Calculated properties

According to rev-vdW-DF2, SiFI2 on Si-terminated h-MoSi2(10-11) (remark: this method missed its lab check; an adsorbate has partly split) has a reaction energy of formation from gaseous HF, SiH4, HI and H2 of -3.75 eV.
At the HSE06 level, Co_Si in 4H-CSi (P6_3mc, no. 186) (4H polytype, charge 0, spin 1/2, on the hexagonal site of Si, about Cs symmetry, nucleus: Si with 4 C at 1.88 to 1.90 Å, 3.06 Å from the atom with the most spin, mean of 4 alike) (remark: may be spin-contaminated; the isotropic part lacks core polarization) shows a ²⁹Si isotropic hf coupling (A_xx + A_yy + A_zz)/3 of -11.8 MHz and a silicon-29 dipolar hyperfine coupling constant (A∥ − A_iso)/2 of -0.83 MHz.
At the r²SCAN level, wurtzite GaN with 4.17% B on the cation sublattice ((0001) film, 0% biaxial strain, one Ga46B2N48 SQS) (remark: not checked against measurements) shows an a-axis lattice constant of 3.158 Å and a unit-cell parameter c of 5.144 Å.
At the PBE0-D3(BJ) level, gaseous TaMe3 (remark: a ground state's spin is unsure) shows a permanent dipole moment of 0.13 D, an orbital energy of the HOMO of -4.69 eV, a calculated E_gap (HOMO-LUMO) of 3.47 eV, a zero point energy of 263.9 kJ/mol, an entropy at 298 K and standard pressure of 395 J/(mol K) and a harmonic frequency of the strongest IR band of 1149 cm⁻¹.
At the r²SCAN ΔSCF level, an In atom (with a share of the trapped electrons; neighbours O at 2.15, 2.29 and 2.39 Å; nearest metal Zn at 2.67 Å; 1.36 Å from the defect) at an O vacancy (charge 0; the missing O was bonded to 1 In, 1 Ga and 1 Zn; nearest metals In at 1.4 Å, Zn at 1.9 Å, Zn at 2.7 Å, Ga at 3.1 Å and In at 3.4 Å) in amorphous In-Ga-Zn-O (In:Ga:Zn = 4:2:3) (remark: not checked against measurements; a learned potential made the glass) shows a core-electron binding energy shift ΔCEBE of In 3d from the In mean in the defect-free film of -0.23 eV.
According to one-shot HSE06 on r²SCAN+rVV10 orbitals and geometries, a freestanding Hf0.5Zr0.5O2 membrane with (111) faces and 2 cation layers, derived from the monoclinic P21/c polymorph (ordered in alternate Hf and Zr planes, lattice relaxed in the film plane, areas from the initial cut, zero adsorbate coverage) (remark: not checked against measurements; the film left that phase as it relaxed, and what it became depends on the search) has a surface excess energy per unit area relative to the parent crystal, averaged over both sides of 0.856 J/m2 and an E_rel (reference: bulk monoclinic P21/c) of 654.3 meV per cation.
According to r²SCAN with spin–orbit coupling + a Boltzmann size-effect model, body-centered cubic Mo (orientation-averaged, single crystal, diffuse surface scattering (p = 0)) has a thin-film resistivity at 295 K and 5 nm thickness of 11.5 uOhm cm, a thin-film resistivity at 295 K and 10 nm thickness of 8.54 uOhm cm, a thin-film resistivity at 295 K and 20 nm thickness of 6.94 uOhm cm and a thin-film resistivity at 295 K and 50 nm thickness of 5.95 uOhm cm.
At the r²SCAN level, a Zn atom (neighbours O at 1.96, 1.98 and 2.06 Å; H at 1.67 Å; nearest metal In at 2.92 Å; 1.67 Å from the defect) at interstitial H (charge -1; as H on metal; nearest metals Zn at 1.7 Å, In at 1.8 Å, Ga at 2.8 Å, In at 3.2 Å and Zn at 3.2 Å) in amorphous In-Ga-Zn-O (In:Ga:Zn = 1:3:2) (remark: not checked against measurements; a learned potential made the glass; the structure isn't a minimum in HSE06; usually not the lowest form at this charge; without the cell's charged background, about 0.2 eV higher per unit of positive charge; with the core hole its sign may differ) shows a Zn 1s BE shift (initial state only) vs. mean Zn BE of the defect-free film of 0.50 eV and a Zn 1s binding energy shift in the initial-state approximation, relative to the same atom without the defect of 0.67 eV.